formula, space group, system, theory, remark, result
MgGa2SiN4, I-42m, "Li on Mg's site, in the growth that favours it most", r2SCAN with HSE06 band edges, further charges may be stable, defect formation energy at the valence band maximum (q = 0) 2.01 eV; defect formation energy at the valence band maximum (q = -1) 3.06 eV
defect chalcopyrite Al2Te4Zn, -, "In-for-Zn substitution (InZn), in the growth that favours it most", r2SCAN+rVV10 with HSE06 band edges, further charges may be stable, defect formation energy at the valence band maximum (q = +1) -0.96 eV; defect formation energy at the valence band maximum (q = 0) 0.87 eV; defect formation energy at the valence band maximum (q = -1) 2.70 eV
Ga4S7Sn, "Pc, #7", "Ga vacancy (VGa), site 2a at 0.5 0.07 0.0, in the growth that favours it most", r2SCAN with HSE06 band edges, further charges may be stable, defect formation energy at the valence band maximum (q = -3) 6.66 eV
O9P2Th2, "Cmce, #64", "Cl-for-O substitution (ClO), site 4a at 0 0 0, in the growth that favours it most", r2SCAN with HSE06 band edges, -, defect formation energy at the valence band maximum (q = +1) -3.00 eV; defect formation energy at the valence band maximum (q = 0) 2.25 eV; defect formation energy at the valence band maximum (q = -1) 8.59 eV